DFT results

At the r2SCAN meta-GGA level, wurtzite-structure Al₀.₆₇Sc₀.₃₃N with 8.33% of its cation sites occupied by B ((0001) film with ε_xx = ε_yy = -3% in the film plane, one Al₂₈Sc₁₆B₄N₄₈ SQS supercell, all dipoles reversed together via the layered hexagonal structure) (remark: not checked against measurements) shows a switching barrier of 352.5 meV per formula unit and an energy of the reversed state relative to the start, with the dopants left in place of 9.9 meV per formula unit.
At the PBE0-D3(BJ)//ωB97X-D3(BJ) level, gaseous Sc(SH)3 (name: tris(sulfanyl)scandium) (remark: not checked against measurements) shows a vertical ionization energy of 9.53 eV, an adiabatic ionization energy of 8.83 eV, a vertical electron affinity of 1.22 eV, an adiabatic electron affinity of 1.52 eV and an anion vertical detachment energy of 1.78 eV.
At the r2SCAN+rVV10 level, one Ar atom in amorphous AlN (at one cell's bottleneck, in a ring of 6 Al and 6 N atoms, centred 1.91 Å from the nearest atom of the undisturbed glass, closest contact Ar to Al 2.25 Å) (remark: a learned potential made the glass; bonds of the glass change; a lower path may be missing) shows a length of the hop over the barrier of 4.8 Å, a largest net move of an atom of the glass in the hop over the barrier of 0.4 Å, a barrier of that single hop from its shallower side (at coarser settings) of 0.66 eV and a barrier of that single hop from its deeper side (at coarser settings) of 3.20 eV.
At the LAK on r2SCAN geometries level, a Zn atom (bonded to 4 O; to 5 O without the defect; 2.03 Å from the defect) at an O vacancy holding one H (charge +1; as H on metal; the missing O was bonded to 4 Zn; nearest metals Zn at 2.0 Å, Zn at 2.1 Å, Zn at 2.2 Å, Zn at 2.6 Å and Zn at 3.6 Å) in amorphous indium-zinc oxide (1:5 In:Zn) (remark: such values missed their lab check; a learned potential made the glass; includes a lasting rearrangement of the glass) shows a quadrupole coupling C_Q of ⁶⁷Zn of 14.9 MHz.
According to transition-state theory on HSE06-D3(BJ)//r2SCAN+rVV10, MoO2Cl2 adsorbed on a full inhibitor layer of ethanol (bound by EtOH + OH* → C2H5O* + H2O; 3.4 per nm²), less one molecule per cell, on amorphous SiO₂ with 4.1 OH/nm² (surface cell area 1.45 nm², p = 10 Pa) (remark: not checked against measurements; one patch of a glass that a learned potential made; the slab has a lower form; with estimated vibrations) has a log10 of the equilibrium fractional coverage by the intact molecule, ignoring reactions (400 °C) of -7.8.
According to scalar-relativistic CCSD(T), an isolated neutral Sr–Ba atom pair (lowest-energy electronic solution found, classical scattering integral over the repulsive part of the pair potential, energy as E_CM) (remark: not checked against measurements; less sure, as one determinant describes the pair poorly) has a momentum-transfer cross section (at 100 eV) of 6.19 Å², a momentum-transfer cross section (at 300 eV) of 3.69 Å², a momentum-transfer cross section (at 1000 eV) of 1.92 Å² and a momentum-transfer cross section (at 3000 eV) of 1.02 Å².
At the harmonic transition-state theory on optB88-vdW//rev-vdW-DF2 level, the reaction CCCCC* → CCCC* + C* on Al-terminated Al3Ta(110) (remark: the same calculation in rev-vdW-DF2 missed its lab check on barriers) shows a log10 of the forward rate constant in s⁻¹ (200 °C) of -0.3, a log10 of the forward rate constant in s⁻¹ (300 °C) of 1.9, a log10 of the forward rate constant in s⁻¹ (400 °C) of 3.5 and a log10 of the backward rate constant in s⁻¹ (300 °C, per site at unit coverages) of 8.4.
According to ωB97M-V//r2SCAN+rVV10, AlMe2Cl on clean GaAs(110) (molecular adsorbate, areal density 0.74 nm⁻²) (remark: the same calculation in r2SCAN+rVV10 missed its lab check) has an adsorption energy (against half a free [AlMe2Cl]2 molecule) of -0.94 eV.